Task: estimate the r²SCAN ΔSCF on r²SCAN+rVV10 geometries result for a surface Si atom (bonded to 3 Si, and to O of the adsorbate; 0.3 Å below the adsorbate-free surface's top heavy atom; one of 2 alike) beside reacted MoO2Cl2 (split into ClMoO2 (on Si) and Cl (on Si)) on bare Si(100) in the p(2×2) buckled-dimer reconstruction (surface coverage 0.85 nm⁻²) (remark: its lab check passed, but had no case like this; other products may be lower).
Answer: Si 2p3/2 core ionization energy (relative to the vacuum level of the surface with no adsorbate, calibrated using one experimental peak) 104.98 eV, Si 2p3/2 BE shift from the substrate signal 0.74 eV, initial-state component of the Si 2p3/2 binding energy shift with respect to the substrate line 0.52 eV and screening component of the substrate-referenced silicon 2p3/2 binding-energy shift 0.22 eV

Task: estimate the HSE06 ΔSCF on r²SCAN+rVV10 geometries result for a surface Si atom (bonded to Si and 2 Ge, and to F of the adsorbate; 0.4 Å below the adsorbate-free surface's top heavy atom) beside reacted SF6 (split into F3S (on Ge), F (on Ge) and 2 × F (on Si)) on p(2×2) asymmetric-dimer phase of clean Si0.5Ge0.5(100) (surface coverage 0.82 nm⁻²) (remark: its lab check passed, but had no case like this; one random arrangement of the alloy; other products may be lower).
Answer: Si 2p3/2 core ionization energy (relative to the vacuum level of the surface with no adsorbate, calibrated using one experimental peak) 105.43 eV and Si 2p3/2 BE shift from the substrate signal 1.20 eV

Task: estimate the HSE06 ΔSCF on r²SCAN+rVV10 geometries result for a Si atom (bonded to 3 H and Si; one of 2 alike) of intact adsorbed Si2H6 on a-HfO2 with F coverage of 6.7 nm⁻² (surface coverage 0.84 nm⁻²) (remark: its lab check passed, but had no case like this; one small patch, and a learned potential made the glass; the surface is metastable, as it has a lower form).
Answer: Si 2p3/2 core ionization energy (relative to the vacuum level of the surface with no adsorbate, calibrated using one experimental peak) 106.73 eV